## Ti2CrIr [P4/mmm], neutral iridium antisite on the titanium site (IrTi), 32-atom cell, chemical potentials of the pure elements
r²SCAN results
remark: doubtful: the cells may be in different spin or electronic states, so their differences needn't come from the stated change
energy of formation: -0.1 eV

## monoclinic tungsten diphosphide, substitutional niobium impurity at the tungsten site (NbW), 1 in every 12 substituted
r²SCAN results
cell length a: 8.514 Å
lattice constant b: 3.202 Å
c: 7.469 Å
avg. dopant–NN distance (11 neighbors): 2.714 Å
lattice volume change on a per-atom basis: 0.783 %

## YCr2O6 [P-31m], substitutional titanium impurity at the chromium site (TiCr), 1 in every 6 substituted
PBEsol results
density of states N(E) averaged over approximately EF ± 0.4 eV: 0.421 states/eV per atom
degree of spin polarisation around EF: 99.80 %
total magnetic moment per cell: 7 μB
maximum spin magnetic moment on a single atom: 1.363 μB

## Y8GeP3Te4 [R-3m]
HSE06 results
density of states N(E) averaged over approximately EF ± 0.4 eV: 0.278 states/eV per atom

## MgScCu2 [P6_3/mmc], (10-10) surface plane, 3.8 Å thick
HSE06 results
workfunction: 3.3 eV

## ordered AlAs0.2Sb0.8 [Imm2], (100) surface plane, 4.3 Å thick
PBEsol results
E_vac − E_VBM: 5.3 eV

## Y2Pt2Bi [P4/mbm]
HSE03+SOC results
remark: doubtful
density of states N(E) averaged over approximately EF ± 0.2 eV: 0.382 states/eV per atom

## Y2PdSe [R-3m], substitutional tellurium impurity at the selenium site (TeSe), 1 in every 7 substituted
vdW-DF-cx results
remark: doubtful: it includes the strain energy of another functional's geometry
substitution energy: 0.9 eV

## Sc3In [Pm-3m]
WC results
density of states N(E) averaged over approximately EF ± 0.4 eV: 1.423 states/eV per atom

## BeCdSe2 [P-4m2], neutral missing selenium atom (VSe), 32-atom cell, chemical potentials of the pure elements
r2SCAN+rVV10 results
energy of formation: 2.7 eV

## CaNiSb2 [P4/nmm]
HISS results
calculated VBM–CBM gap: 0.0 eV

## YAlGeO5 [Pbam], Bi substituting for Ge, 1 in 4
r²SCAN results
substitution energy: 4.6 eV